DFT results

Task: estimate the r2SCAN+rVV10 with HSE06 band edges result for the ZrOS(100)/tetragonal ZrO₂(001) interface.
Answer: hole barrier from ZrOS into ZrO₂ 2.08 eV and electron barrier from ZrO₂ into ZrOS -0.126 eV

Task: estimate the r2SCAN+rVV10 with HSE06 band edges result for the LaSF(001)/Ge(100) interface.
Answer: hole barrier from LaSF into Ge -2.65 eV and electron barrier from Ge into LaSF -0.972 eV

Task: estimate the r2SCAN+rVV10 with HSE06 band edges result for P-3m1 La2O2Se(0001) on Fm-3m MgO(100).
Answer: hole barrier from La₂O₂Se into MgO 1.44 eV and electron barrier from MgO into La₂O₂Se -1.99 eV

Q: What does r2SCAN+rVV10 with HSE06 band edges give for P-3m1 BaMg2Bi2(0001) on P63mc CdSe(10-10)?
A: The hole barrier from BaMg₂Bi₂ into CdSe is 1.40 eV and the electron barrier from CdSe into BaMg₂Bi₂ is 0.515 eV.

Task: estimate the r2SCAN+rVV10 with HSE06 band edges result for the ZnSb₂O₆(101)/AlPO₄(101̄0) interface.
Answer: hole barrier from ZnSb₂O₆ into AlPO₄ 2.00 eV and electron barrier from AlPO₄ into ZnSb₂O₆ -3.03 eV

Task: estimate the r2SCAN+rVV10 with HSE06 band edges result for F-43m GaAs(100) on P4/nmm BiOCl(001).
Answer: hole barrier from GaAs into BiOCl 3.60 eV and electron barrier from BiOCl into GaAs 1.54 eV

Q: What does r2SCAN+rVV10 with HSE06 band edges give for the ZnSe(100)/NdOBr(001) interface (remark: 4f levels left out)?
A: The hole barrier from ZnSe into NdOBr is 2.17 eV and the electron barrier from NdOBr into ZnSe is -0.979 eV.

Q: What does r2SCAN+rVV10 with HSE06 band edges give for the ZnSiN₂(010)/AlPO₄(101̄0) interface?
A: The hole barrier from ZnSiN₂ into AlPO₄ is 2.55 eV and the electron barrier from AlPO₄ into ZnSiN₂ is -0.409 eV.

Q: What does r2SCAN+rVV10 with HSE06 band edges give for the MgSe(100)/YCrO₃(001) interface?
A: The hole barrier from MgSe into YCrO₃ is 1.05 eV and the electron barrier from YCrO₃ into MgSe is -0.845 eV.

Q: What does r2SCAN+rVV10 with HSE06 band edges give for the Cu₂SiSe₃(010)/Ge(110) interface?
A: The hole barrier from Cu₂SiSe₃ into Ge is -0.585 eV and the electron barrier from Ge into Cu₂SiSe₃ is 0.158 eV.

Q: What does r2SCAN+rVV10 with HSE06 band edges give for the ZnPdF₆(0001)/NiTiO₃(0001) interface?
A: The hole barrier from ZnPdF₆ into NiTiO₃ is -1.68 eV and the electron barrier from NiTiO₃ into ZnPdF₆ is -1.95 eV.

Q: What does r2SCAN+rVV10 with HSE06 band edges give for the cubic CdSe(111)A/WSe₂(0001) interface?
A: The hole barrier from CdSe into WSe₂ is -0.181 eV and the electron barrier from WSe₂ into CdSe is -0.206 eV.

Task: estimate the r2SCAN+rVV10 with HSE06 band edges result for the RuGa₂(001)/Mg₂Sn(111) interface.
Answer: hole barrier from RuGa₂ into Mg₂Sn 0.299 eV and electron barrier from Mg₂Sn into RuGa₂ 0.848 eV

Q: What does r2SCAN+rVV10 with HSE06 band edges give for the orthorhombic BaTiO₃(010)/cubic HfO₂(110) interface?
A: The hole barrier from BaTiO₃ into HfO₂ is -0.422 eV and the electron barrier from HfO₂ into BaTiO₃ is -2.34 eV.

Task: estimate the r2SCAN+rVV10 with HSE06 band edges result for the La₂Hf₂O₇(110)/BaSe₃(001) interface, fit 2.
Answer: hole barrier from La₂Hf₂O₇ into BaSe₃ -0.936 eV and electron barrier from BaSe₃ into La₂Hf₂O₇ 3.11 eV

Q: What does r2SCAN+rVV10 with HSE06 band edges give for Pa-3 MgSe2(110) on P-3m1 CaMg2N2(0001)?
A: The hole barrier from MgSe₂ into CaMg₂N₂ is -0.975 eV and the electron barrier from CaMg₂N₂ into MgSe₂ is -1.62 eV.

Q: What does r2SCAN+rVV10 with HSE06 band edges give for the Sr₃SiO₅(101)/BPO₄(100) interface?
A: The hole barrier from Sr₃SiO₅ into BPO₄ is 2.93 eV and the electron barrier from BPO₄ into Sr₃SiO₅ is -1.10 eV.

Task: estimate the r2SCAN+rVV10 with HSE06 band edges result for the BaAgSb(101̄2)/orthorhombic BiVO₄(001) interface.
Answer: hole barrier from BaAgSb into BiVO₄ 3.71 eV and electron barrier from BiVO₄ into BaAgSb 0.514 eV

Q: What does r2SCAN+rVV10 with HSE06 band edges give for the BaGeO₃(001)/SnO₂(101) interface?
A: The hole barrier from BaGeO₃ into SnO₂ is -0.738 eV and the electron barrier from SnO₂ into BaGeO₃ is 1.91 eV.

Task: estimate the r2SCAN+rVV10 with HSE06 band edges result for Fddd SrN6(113) on C2/m In2Ge2O7(010).
Answer: hole barrier from SrN₆ into In₂Ge₂O₇ 0.681 eV and electron barrier from In₂Ge₂O₇ into SrN₆ 1.72 eV

Q: What does r2SCAN+rVV10 with HSE06 band edges give for the AlAs(100)/Co₃O₄(100) interface, fit 2?
A: The hole barrier from AlAs into Co₃O₄ is 0.703 eV and the electron barrier from Co₃O₄ into AlAs is -0.518 eV.

Task: estimate the r2SCAN+rVV10 with HSE06 band edges result for the Ba₃V₂O₈(0001)/SrAl₄O₇(110) interface.
Answer: hole barrier from Ba₃V₂O₈ into SrAl₄O₇ 0.0308 eV and electron barrier from SrAl₄O₇ into Ba₃V₂O₈ -0.219 eV

Q: What does r2SCAN+rVV10 with HSE06 band edges give for F-43m GaAs(100) on Fm-3m BaO(100)?
A: The hole barrier from GaAs into BaO is 2.34 eV and the electron barrier from BaO into GaAs is 0.419 eV.

Q: What does r2SCAN+rVV10 with HSE06 band edges give for P2/c Lu2WO6(001) on Fd-3m Gd2Sn2O7(110) (remark: 4f levels left out)?
A: The hole barrier from Lu₂WO₆ into Gd₂Sn₂O₇ is -0.00312 eV and the electron barrier from Gd₂Sn₂O₇ into Lu₂WO₆ is 0.184 eV.

Q: What does r2SCAN+rVV10 with HSE06 band edges give for the MgO(100)/PbF₂(111) interface?
A: The hole barrier from MgO into PbF₂ is 1.19 eV and the electron barrier from PbF₂ into MgO is 2.46 eV.

Task: estimate the r2SCAN+rVV10 with HSE06 band edges result for R-3m LaSb5O12(10-11) on P63/mmc MoTe2(0001).
Answer: hole barrier from LaSb₅O₁₂ into MoTe₂ -0.972 eV and electron barrier from MoTe₂ into LaSb₅O₁₂ 2.52 eV

Task: estimate the r2SCAN+rVV10 with HSE06 band edges result for R-3m KNdTe2(10-14) on P-4m2 InGaSb2(100) [zincblende (110)] (remark: 4f levels left out).
Answer: hole barrier from KNdTe₂ into InGaSb₂ -0.893 eV and electron barrier from InGaSb₂ into KNdTe₂ 0.583 eV

Q: What does r2SCAN+rVV10 with HSE06 band edges give for the NiO(100)/KYS₂(101̄4) interface?
A: The hole barrier from NiO into KYS₂ is 0.149 eV and the electron barrier from KYS₂ into NiO is 1.52 eV.

Task: estimate the r2SCAN+rVV10 with HSE06 band edges result for P4mm PbTiO3(100) on R3m InSe(0001).
Answer: hole barrier from PbTiO₃ into InSe -0.270 eV and electron barrier from InSe into PbTiO₃ 1.46 eV

Task: estimate the r2SCAN+rVV10 with HSE06 band edges result for F-43m GaAs(110) on Immm CsS(011).
Answer: hole barrier from GaAs into CsS 0.236 eV and electron barrier from CsS into GaAs -1.16 eV

Q: What does r2SCAN+rVV10 with HSE06 band edges give for F-43m LiZnP(110) on I4/mmm Pr2O2Te(103) (remark: 4f levels left out)?
A: The hole barrier from LiZnP into Pr₂O₂Te is 0.419 eV and the electron barrier from Pr₂O₂Te into LiZnP is 0.0236 eV.

Task: estimate the r2SCAN+rVV10 with HSE06 band edges result for the rhombohedral CuAlO₂(011̄2)/ZnCN₂(110) interface.
Answer: hole barrier from CuAlO₂ into ZnCN₂ 1.26 eV and electron barrier from ZnCN₂ into CuAlO₂ -0.165 eV